{"formula": "TaF5* on Si-terminated TaSi2(10-12) precovered with 15.7 Si*/nm²", "case": "supercell area of 1.53 nm²", "xc": "rev-vdW-DF2", "remark": "the surface itself rearranges; the layer rearranges into a lower form than its reference; an adsorbed state may be short-lived; the layer has a lower arrangement that the search missed; the layer is metastable", "sum of net atomic Bader charges over the adsorbate [e]": -0.56, "Δφ on adsorption [eV]": 0.26, "highest adsorbate normal-mode frequency (harmonic approximation) [cm⁻¹]": 694}
{"formula": "amorphous In-Ga-Zn oxide (In:Ga:Zn = 1:3:2)", "case": "Ga atom (bonded to 4 O; 3.93 Å from the defect) at an O vacancy holding one H (charge -1; as H on metal; the missing O was bonded to 2 Ga and 1 Zn; nearest metals Ga at 1.5 Å, Ga at 1.6 Å, Zn at 2.0 Å, Ga at 3.5 Å and Zn at 3.5 Å)", "xc": "r2SCAN", "remark": "such values missed their lab check; a learned potential made the glass; metals trap two of the electrons, and in HSE06 such forms are almost never as stable as charge +1", "nuclear quadrupole coupling constant C_Q of ⁷¹Ga [MHz]": 21.1, "electric field gradient asymmetry parameter": 0.10}
{"formula": "NiSi2", "sg": "Fm-3m, cubic", "case": "Va_Si migration, self-diffusion, μ limits set by elemental reference phases or by vacancy formation energy reaching zero, no competing compounds included", "xc": "RPBE on r2SCAN geometries", "remark": "the same calculation in r2SCAN missed its lab check; an upper bound; diffusion in real samples may be far faster", "Ea for diffusion, equilibrium cv, Ni-rich [eV]": 1.32, "Ea for diffusion, equilibrium cv, Si-rich [eV]": 1.79}
{"formula": "zinc-blende SiGe", "case": "(B_Si–Va_Si) defect complex, chemically ordered alloy, total spin moment of 1 μ_B in the 0 charge state and 2 μ_B in the -1 charge state", "xc": "HISS", "remark": "the spin is unsure; such values missed their lab check", "PL FWHM (0 K, electron capture, initial charge 0) [eV]": 0.10, "0 K emission peak width (FWHM) for capture of a VBM hole by the -1 charge state [eV]": 0.10}